## low-density a-InGaZnO4 model with ρ = 5.24 g·cm⁻³, In atom (bonded to 5 O at 2.05 to 2.20 Å) (the lower in coupling of 2 such), undefected host, quenched structure no. 1
r²SCAN with semicore states results
remark: such values missed their lab check, which had only other elements; a learned potential made the glass; the sign means little, as η is near 1
¹¹⁵In NMR quadrupolar coupling parameter C_Q: 258 MHz